Computed values

Formula	Symmetry	Case	Method	Remark	Result	measured
SiO$_2$	P1, No. 1	-	LDA	doubtful: it includes the strain energy of another functional's geometry	formation energy -2.99 eV per atom	SiO2 (amorphous, glass): formation enthalpy -903.49 kJ/mol
layered perovskite Sr2MoO4	I4/mmm	at 6 GPa	LDA	-	density of states within about 0.2 eV of the Fermi level 0.332 states/eV per atom	-
CdHgZn$_2$S$_4$	P3m1, No. 156	+1% biaxial strain in the (0001) plane	Stillinger-Weber (force field)	-	volume 22.5 Å³ per atom	-
PbHgTe$_2$	R$\bar{3}$m, No. 166	-	rSCAN	-	formation energy -0.24 eV per atom	-
WVS3Se	P3m1, trigonal	-	LDA	-	density of states within about 0.2 eV of the Fermi level 0.535 states/eV per atom; largest spin moment on one atom 0.001 μB	-
NaNbS3	R3c	-	MACE-MPA-0+D3(BJ) (machine-learned potential)	-	volume 21.3 Å³ per atom	-
GeSiO4	P21	-	HSE06	-	calculated smallest direct gap 5.739 eV	-
BiCrMn$_6$O$_{12}$	Cm, No. 8	-	PBE+U	-	largest spin moment on one atom 4.000 μB	-
CeOTe	P3m1, No. 156	+1.6% biaxial strain in the (11-20) plane	PBE	doubtful	density of states within about 0.2 eV of the Fermi level 0.732 states/eV per atom; spin polarisation near the Fermi level 31.81 %	-
In3AlSb4	Pmm2	-	PBEsol	-	shear modulus (Hill average) 22.08 GPa; Young's modulus (Hill average) 56.87 GPa; Poisson's ratio (Hill average) 0.288; Vickers hardness (empirical estimate) 3.334 GPa; longitudinal speed of sound in a polycrystal 3.716 km/s; transverse speed of sound in a polycrystal 2.027 km/s	-
Mg$_2$AsCl	R3m, No. 160	-	PBE+D3(BJ)	-	volume 26.1 Å³ per atom	-
Ca$_2$MgZnN$_2$I$_2$	Cmm2, No. 35	-	PBEsol+D3	-	hole mass (harmonic mean over directions) 1.860 m_e	-
TaSiC2	P63mc	-	SevenNet-0 (machine-learned potential)	without LO-TO splitting	highest zone-center phonon frequency 792 cm⁻¹	-
BiFeO3	P4mm	-	PBEsol	not the ground state	largest spin moment on one atom 3.754 μB	BiFeO3 (R3c): ordered moment 3.75 μB (for Fe)
Ge4SSeTe2	Pm	-	PBEsol	-	volume 23.8 Å³ per atom	-
InAlN$_2$	P$\bar{6}$m2, No. 187	at 8 GPa	HSE06@PBE	-	calculated smallest direct gap 2.747 eV	Al0.5In0.5N (alloy, wurtzite, P63mc): optical gap 2.56 eV (film, sputtered on sapphire, degenerate n-type 10^20-10^21 cm-3, Burstein-Moss shifted)
orthorhombic perovskite BaTiO$_3$	-	-	GW (G₀W₀@PBEsol)	-	calculated band gap 3.81 eV	BaTiO3 (tetragonal, P4mm): band gap 3.2 eV
InGa$_5$N$_4$As$_2$	Cm, No. 8	-	PBEsol	-	formation energy -0.23 eV per atom	-
SnSi$_2$O$_6$	C222, No. 21	on the lattice of TiSi2O6	RPBE	-	calculated smallest direct gap 3.373 eV	-
α-Fe	-	-	r²SCAN	-	density of states at the Fermi level 0.729 states/eV per atom; mean Fermi velocity 4.601 10⁵ m/s; spin polarisation near the Fermi level -65.97 %; largest spin moment on one atom 2.827 μB	ordered moment 2.22 μB (bcc, for Fe, polarised neutron diffraction)
HfTa$_3$C$_4$	Pm$\bar{3}$m, No. 221	-	PBE	-	formation energy -0.75 eV per atom	-
Ga5AlN5P	P3m1	-	revPBE+D3(BJ)	-	density of states within about 0.4 eV of the Fermi level 0.045 states/eV per atom	-
Sc$_2$BiO$_4$Br	P4/mmm, No. 123	-	rev-vdW-DF2	-	mean electron effective mass 0.87 electron masses	-
Ga$_2$TeSe	-	nanosheet, +2% uniaxial strain along a shortest lattice vector	PBEsol	doubtful	ionization potential 5.45 eV	-